compound & space group & method & Hill shear modulus [GPa] & modulus of elasticity (Hill average) [GPa] & Poisson's ratio from the Hill-averaged bulk and shear moduli & longitudinal wave velocity of the polycrystalline aggregate [km s⁻¹] & transverse acoustic velocity vT in polycrystalline form [km s⁻¹] & Debye temperature from elastic constants [K] \\
\hline
Fe5CoPt4 & Pmmm & PET-OMat-S (machine-learned potential) & 60.77 & 162.0 & 0.333 & 4.198 & 2.102 & 294.8 \\